Computed values

1. hexagonal In3Ir2Mg3Pt [P-62m, #189]: DFT-HSE06 formation energy from the elements -0.46 eV per atom
2. Ni2Ta4S7O5 [Amm2]: optB88-vdW (remark: doubtful: it includes the strain energy of another functional's geometry) formation energy from the elements -1.51 eV per atom
3. trigonal MnPb2Sc3 [P-3m1, #164]: MACE-MPA-0 (machine-learned potential) formation energy from the elements -0.21 eV per atom
4. trigonal AlCu4ZnZr2 [P-3m1, #164]: PET-OMat-S (machine-learned potential) formation energy from the elements -0.30 eV per atom
5. orthorhombic AlGaPo4Sr [I222, #23]: r2SCAN+rVV10 formation energy from the elements -0.67 eV per atom
6. orthorhombic Sn5Zn [Cmmm, #65]: DFT-PBEsol formation energy from the elements 0.05 eV per atom
7. La2PbTiO6 [R-3]: rSCAN (remark: doubtful: it includes the strain energy of another functional's geometry) formation energy from the elements -3.11 eV per atom
8. rhombohedral AlIn4P4Sb [R3m, #160]: DFT-r2SCAN formation energy from the elements -0.35 eV per atom
9. tetragonal Al3Cu2Nb [P4/mmm, #123]: TM formation energy from the elements -0.21 eV per atom
10. Ba2CrTaSO5 [I4mm]: OFR2 (remark: not the ground state) formation energy from the elements -2.58 eV per atom
11. TlPbGaCl6 [P3]: DFT-PBEsol formation energy from the elements -1.12 eV per atom
12. MgGePN [I212121]: DFT (LDA) formation energy from the elements -0.38 eV per atom
13. orthorhombic BCNi4Sc2Si2 [Amm2, #38]: PET-OMat-S (machine-learned potential) formation energy from the elements -0.53 eV per atom
14. orthorhombic PtTiW2 [Ama2, #40]: PET-OMAD-S (machine-learned potential) formation energy from the elements -0.29 eV per atom
15. tetragonal Ag2CuNbTe4 [P-42m, #111]: WC (remark: doubtful: it includes the strain energy of another functional's geometry) formation energy from the elements -0.22 eV per atom
16. trigonal Co2NiSi6 [P-3m1, #164]: SevenNet-l3i5 (machine-learned potential) formation energy from the elements -0.47 eV per atom
17. trigonal CoCuSn2 [P-3m1, #164]: DFT-r2SCAN formation energy from the elements 0.07 eV per atom
18. orthorhombic Al2NbTa [Cmmm, #65]: PET-OMAD-S (machine-learned potential) formation energy from the elements -0.25 eV per atom
19. cubic HfRh2Zn [Fm-3m, #225]: DFT-PBEsol formation energy from the elements -0.82 eV per atom
20. monoclinic CdHg2Se4Te2Zn3 [Cm, #8]: SG4 (remark: doubtful: it includes the strain energy of another functional's geometry) formation energy from the elements -0.35 eV per atom
21. LaYIn2S6 [Pmn21]: DFT (LDA) formation energy from the elements -1.49 eV per atom
22. monoclinic CsF5Rb4 [C2/m, #12]: DFT (LDA) (remark: doubtful: it includes the strain energy of another functional's geometry) formation energy from the elements -2.85 eV per atom
23. RuPtCuAl3 [Amm2]: PET-MAD-S 1.6 (machine-learned potential) formation energy from the elements -0.59 eV per atom
24. trigonal As3Ga5InP3 [P3m1, #156]: DFT-r2SCAN formation energy from the elements -0.43 eV per atom
25. rhombohedral OSc2Sn [R-3m, #166]: DFT-r2SCAN formation energy from the elements -1.82 eV per atom
26. InGa5N4As2 [P1]: WC (remark: doubtful: it includes the strain energy of another functional's geometry) formation energy from the elements -0.18 eV per atom
27. tetragonal CuPdPtSn [I-4m2, #119]: MACE-MPA-0 (machine-learned potential) formation energy from the elements -0.39 eV per atom
28. tetragonal CaIr3Ti2 [P4/mmm, #123]: DFT (LDA) (remark: doubtful: it includes the strain energy of another functional's geometry) formation energy from the elements -0.75 eV per atom
29. CaInAuAl [Cmc21]: optB88-vdW (remark: doubtful: it includes the strain energy of another functional's geometry) formation energy from the elements -0.60 eV per atom
30. orthorhombic HgSeSn3Te3 [Amm2, #38]: DFT-HSE06 formation energy from the elements -0.26 eV per atom
31. tetragonal AgCuHgS4Sn [I-4, #82]: r2SCAN+D3(BJ)-ATM formation energy from the elements -0.40 eV per atom
32. orthorhombic BaC4Mg [Cmmm, #65]: PET-MAD-S 1.6 (machine-learned potential) formation energy from the elements 0.19 eV per atom